Q: What does rVV10 give for ZrHf2S4Se2 [Cm]?
A: The hole effective mass m_h* harmonically averaged over directions is 0.702 m₀, the VRH shear modulus G is 23.92 GPa, the modulus of elasticity (Hill average) is 59.23 GPa and the ν_H is 0.238.

Task: estimate the HSE06 result for the (11-20) surface of YAlCO [R-3m] (3.4 Å film).
Answer: E_vac − E_VBM 3.7 eV

Task: estimate the PET-MAD-S 1.6 (machine-learned potential) result for CdHgZn2TeSe3 [Pm].
Answer: E_form -0.6 eV atom⁻¹

Task: estimate the r2SCAN result for the Bi_Sn defect in SnHgAg2Se2Te2 [Fmm2] (substitution level 1/4).
Answer: N(E) within ~0.4 eV of E_F 0.295 states/eV per atom